Computed values

* Ru(0001), with a full layer of H in fcc hollows, MoO2Cl2 adsorbed, 1.01 nm² cell: r2SCAN+rVV10 (remark: not checked against measurements) molecular E_ads, negative for exothermic adsorption -0.48 eV
* intermediate formed when Al(CH3)2Cl undergoes gas-phase ligand exchange with AlI3 to yield Al(CH3)2I and AlClI2, total spin 0, having both the existing and the new bonds: ωB97X-D3(BJ) Al-Cl internuclear distance for the bond formed in going from reactants to products 2.24 Å, Al-Cl MBO (bond formed on reaction) 0.74
* vitreous Si3N4, one He atom, at the top of the barrier for crossing a ring of 4 Si and 4 N at one periodic cell's bottleneck, centred 1.85 Å from the nearest atom of the undisturbed structure, closest gas–glass contact He–N 2.02 Å: r2SCAN+rVV10 (remark: a learned potential made the glass) guest harm. vib. freq. (highest, glass fixed) 990 cm-1, 2nd highest harmonic frequency of the guest (host atoms fixed) 840 cm-1
* Cu [Fm-3m], Cl at a vacancy trap site, chlorine with 12 Cu in its first coordination shell: RPBE on rescaled r2SCAN geometries (remark: not checked against measurements; the small cell strains the interstitial, raising its energy) binding energy E_b between the vacancy and the Cl interstitial (zero-point vibrations omitted, positive if binding is favourable) 3.11 eV, E_b(Cl–vacancy) for interstitial Cl (positive = bound, incl. r²SCAN ZPE) 3.15 eV
* the gas-phase ion-pair formation e⁻ + C2F5COF → CF3CF2CO⁺ + F⁻ + e⁻, parent molecule: pentafluoropropionyl fluoride: PBE0-D3(BJ)//ωB97X-D3(BJ) (remark: not checked against measurements) thermochemical threshold at 0 K 10.43 eV
* thermal CoAl ALD (starting surface: Al/Co-terminated CoAl(110), precursor order: CoH(PF3)4, AlH3(N(CH3)3)), doses: 10 Pa for 2 s then 100 Pa for 10 s, with 5 s purges: a mean-field microkinetic model on optB88-vdW//rev-vdW-DF2 (worse than guessing on published processes) (remark: this model missed its lab check; growth from the precursor alone may be false; the cycles deposit an excess of the co-reactant's metal, with solid AlP favoured; the co-reactant alone keeps depositing its own metal) net growth per cycle (GPC) of Al at 100 °C 630000 atoms/nm², net growth per cycle (GPC) of Co at 100 °C 0.00 atoms/nm²
* wurtzite AlN [P63mc], H interstitial defect, charge 0, spin 1/2, about C3v symmetry, nucleus: N with 4 Al at 1.88 to 1.92 Å and 1 H at 2.11 Å, 2.11 Å from the atom with the most spin, mean of 3 alike: PBEsol on HSE06 geometries (remark: this charge is never the stable one) isotropic ¹⁴N hfcc 9.57 MHz, ¹⁴N anisotropic hyperfine constant b (A∥ = a + 2b) 3.39 MHz, ¹⁴N nuclear quadrupole coupling constant 0.21 MHz, Voronoi spin population of the atom 0.063 electrons
* 2H-WSe2, W vacancy defect next to O substituting for Se, 2H polytype, at the measured lattice, charge 0, Cs symmetry, local vibrational mode: the 3rd highest of 4: r²SCAN (remark: the ground state's spin is unsure; may lie within the host's longitudinal optical band) KE(defect O)/KE(mode) 0.83, fraction of the mode's kinetic energy on a nearby Se atom 0.06, fraction of the mode's kinetic energy on a W atom 1.96 Å from the defect's O atom 0.03, fraction of the mode's kinetic energy on a W atom 1.95 Å from the defect's O atom 0.03, angle of the mode eigenvector to the crystallographic c axis at the defect's oxygen atom 56 deg
* amorphous phase of In-Ga-Zn-O with 1:3:2 cation stoichiometry, O atom (bonded to 1 In and 2 Ga; 3.24 Å from the defect) at an O vacancy (charge 0; the missing O was bonded to 2 In and 1 Ga; nearest metals In at 1.6 Å, Ga at 1.9 Å, In at 2.0 Å, Ga at 3.2 Å and Ga at 3.2 Å): r²SCAN (remark: not checked against measurements; a learned potential made the glass; with the core hole its sign may differ) O 1s BE shift (initial state only) vs. mean O BE of the defect-free film 0.42 eV, O 1s binding energy shift in the initial-state approximation, relative to the same atom without the defect 0.04 eV
* SeF + H channel of gas-phase SeHF dissociation: CCSD(T)//ωB97X-D3(BJ) (remark: not checked against measurements) bond cleavage energy at 0 K 3.07 eV
* gaseous MoH2F, name: fluorodihydridomolybdenum: r2SCAN-D4//ωB97X-D3(BJ) (remark: not checked against measurements) IP_vert 9.09 eV, adiabatic IE with rearrangement upon ionization 8.43 eV, vertical electron affinity (VEA) 0.70 eV, adiabatic electron affinity 1.37 eV, vertical electron detachment energy of the anion 2.16 eV
* Si dangling bond back-bonded to two Si and one O near the HfO2/Si(001) interface, 0.4 Å into the Si from interface 1, the upper (001) face of Si against HfO2, total charge +1, reaction: Si-H + H on an anion → bare Si + H2: r²SCAN (remark: one path at one site in one model; a doubtful saddle; no saddle lies above both ends; more than one step, with one saddle converged; the same calculation in HSE06 missed its lab check) energy of the transition state with respect to a lone neutral dangling bond, a free H2 molecule and a hole at the Si VBM 0.07 eV
* OH-terminated amorphous SiO2 (4.1 OH nm⁻²), C atom (in C7H11HfN; bonded to 3 H and N; one of 2 alike) of the adsorbed product of the step O-H* + O-Hf(C5H5)(NMe2)2* → (O)2Hf(C5H5)(NMe2)* + HNMe2 (earlier: HfCp(NMe2)3 binds at O-H and loses NMe2 as HNMe2), surface coverage 0.69 nm⁻²: r2SCAN ΔSCF on r2SCAN+rVV10 geometries (remark: not checked against measurements; one small patch, and a learned potential made the glass; the surface is metastable, as it has a lower form; the product may have lower forms) C 1s core-level shift relative to C bonded to 3 H and one N in gas-phase CpHf(NMe2)3 0.49 eV, initial-state contribution to the C 1s core-level shift relative to C bonded to 3 H and N in gas-phase HfCp(NMe2)3 0.93 eV, C 1s XPS shift, final-state part (ref. C bonded to 3 H and 1 N in HfCp(NMe2)3 gas) -0.44 eV
* formation of [TeOF4(OH)]⁻ and H2O from [TeOF3(OH)2]⁻ and HF in aqueous media: LC-ωPBE-D3(BJ)/SMD//B3LYP-D4 with no outer waters (remark: not checked against measurements, and ωB97M-V/SMD's mean absolute error on binding constants is 8.1 log units) logarithm of the equilibrium constant (log_10 K) at 25 °C 3.4
* layered hexagonal phase of GaN with a scandium cation fraction of 25%, constrained to stay flat, epitaxially strained to the (0001) plane of the wurtzite phase at -3% biaxial strain, single Ga36Sc12N48 SQS: LDA (remark: not checked against measurements) energy above the wurtzite film 560.3 meV per formula unit
* W [Im-3m], tensile loading in the [211] direction, uniaxial stress state: r²SCAN volume strain ε_V in tension at ε = 1% 0.4 %, volume strain ε_V in tension at ε = 2.5% 1.1 %, volume strain ε_V in tension at ε = 5% 2.1 %, volume strain ε_V in tension at ε = 7.5% 3.2 %, volume strain ε_V in tension at ε = 10% 4.1 %, volume strain ε_V in tension at ε = 12.5% 5.0 %